DFT results

wurtzite-structure GaN containing 12.5 at.% magnesium and 4.17 at.% tungsten relative to total cations (zero external stress, random alloy modelled by one Ga₄₀Mg₆W₂N₄₈ SQS) was studied in r2SCAN+rVV10, where its effective coordination number around Ga equals 3.9, its d_mean(Ga), bond length equals 1.943 Å, its effective coordination number around Mg equals 4.0, its d_mean(Mg), bond length equals 2.047 Å, its effective coordination number around W equals 4.0 and its d_mean(W), bond length equals 1.874 Å.
wurtzite-structure GaN containing 8.33 at.% calcium and 8.33 at.% silicon relative to total cations ((0001) film, equibiaxial strain 0%, one SQS realization, cell contents Ga₄₀Ca₄Si₄N₄₈) was studied in r2SCAN+rVV10, where its effective coordination number around Ga equals 3.9, its d_mean(Ga), bond length equals 1.944 Å, its effective coordination number around Ca equals 4.0, its d_mean(Ca), bond length equals 2.232 Å, its effective coordination number around Si equals 3.9 and its d_mean(Si), bond length equals 1.790 Å.